Computed values

* In$_{2}$Al$_{3}$NAs$_{3}$Sb (space group Cm, #8): DFT (r2SCAN) average nearest-neighbor distance for aluminum atoms 2.156 Å, average nearest-neighbor distance for indium atoms 2.412 Å